Computed values

We ran PBEsol on the band of the bend of OH bonded to Si (mixed with the Si-O stretch of OH bonded to Si; motion of the slab's own bonds; 2 modes per cell) at the reacting site before the step Mo(CO)6 → Mo(CO)5* + CO on α-cristobalite SiO$_{2}$(101) with a single-silanol density of 4.9 nm⁻² (1.6 nm² cell) (remark: not checked against measurements) and found that its infrared intensity per cell for polarization perpendicular to the surface is 25 km/mol.